First-principles data

## hydroxylated m-HfO2(001) surface with 7.6 nm⁻² of bridging OH, reaction O-H* + SiH(NMe2)3 → O-SiH(NMe2)2* + HNMe2 (first ligand exchange), in-plane supercell area of 1.06 nm²
rev-vdW-DF2//r2SCAN+rVV10 results
remark: r2SCAN+rVV10 missed its lab check on barriers
reaction barrier with respect to the adsorbed initial state: 0.23 eV
transition state energy ETS referenced to the non-interacting reactants: -0.75 eV
backward activation energy from the adsorbed product complex: 0.15 eV

## a-SiO2 terminated by OH at an areal density of 4.1 nm⁻², band of the antisymmetric Si-O stretch of O bonded to two Si (mixed with the Si-O stretch of OH bonded to Si; bend of OH bonded to Si; the lower in wavenumber of 2 such; 2 modes per cell) at the reacting site after the step O-H* + O-Si(nPr)Cl2* → (O)2Si(nPr)Cl* + HCl (earlier: Si(nPr)Cl3 binds at O-H and loses Cl as HCl), in-plane cell area of 1.5 nm²
r2SCAN+rVV10 results
remark: one small patch, and a learned potential made the glass; the product may have lower forms
avg. bond length (stretching bonds): 1.650 angstrom
k∥ (Cartesian, interatomic, along the bond): 21.4 eV/Å²
fraction of the band's vibrational character from the assigned motion: 42 %